First-principles data

r2SCAN+rVV10 predicts that an m-Hf0.5Zr0.5O2 (011) slab in vacuum (P21/c, 8 cation layers) (1 HF adsorbed on each side of the slab per 38 Å² cell, alternating Hf and Zr cation planes) (remark: not checked against measurements; sensitive to the arrangement of H) has a mean bond length of F bound to 1 cation (at the face with the lower vacuum level) of 1.92 Å, a mean Bader charge of F bound to 1 cation (at the face with the lower vacuum level) of -0.72 e, a mean d(M–O_3c) on the lower-E_vac face of 2.11 angstrom, a Bader charge averaged over O sites bound to 3 cations on the face of lower vacuum level of -1.31 e, a mean bond distance of OH bridging 2 cations on the side with the lower vacuum level of 2.17 angstrom and an average Bader charge q(OH) at sites with 2 nearest-neighbour cations on the face of lower vacuum level of -0.68 e.